According to PBEsol, NaGdSe2 (R-3m) has a lattice parameter along the a axis of 4.132 Å, a c-axis lattice parameter of 20.62 Å, a D_calc of 5.527 g/cm³ and a mean nearest-neighbour distance of 2.905 Å. Measurements on it find a = 4.166, c = 20.82 Å (NaFeO2 type).
At the LDA level, rhombohedral K3ScCl6 (R-3, #148) shows a θ_D from the mean sound velocity of 176.4 K.